Simulation summary

We ran DFT (LDA) on monoclinic Y4Si3GeO14 (space group P21, monoclinic) (remark: doubtful: it includes the strain energy of another functional's geometry) and found that its mixing energy relative to Y2Ge2O7 and Y2Si2O7 in the P43212 structure is 3.015 meV atom⁻¹.
We ran DFT (LDA) on tetragonal Y2SiGeO7 (space group P43, tetragonal) (remark: doubtful: it includes the strain energy of another functional's geometry) and found that its mixing energy relative to Y2Ge2O7 and Y2Si2O7 in the P43212 structure is 1.977 meV atom⁻¹.